First-principles data

* amorphous HfO₂ film surface with an areal OH density of 6.7/nm², reaction O-H* + Hf(NEtMe)4 → O-Hf(NEtMe)3* + HNEtMe (Hf(NEtMe)4 = tetrakis(ethylmethylamido)hafnium) at a full inhibitor layer of ethanol (bound by EtOH + OH* → C2H5O* + H2O; 5.9 per nm²), 10 Pa gas pressure, 1.19 nm² cell: transition-state theory on rev-vdW-DF2//r2SCAN+rVV10 (remark: not checked against measurements; a lower path may exist; crowded by its periodic images; from a constrained structure, not a true saddle; one patch of a glass that a learned potential made; the final products' energy is unknown; with estimated vibrations) log10(net TOF / s⁻¹) at 150 °C, without competing reactions -64.5, log10(net TOF / s⁻¹) at 250 °C, without competing reactions -53.6, log10(net TOF / s⁻¹) at 350 °C, without competing reactions -46.1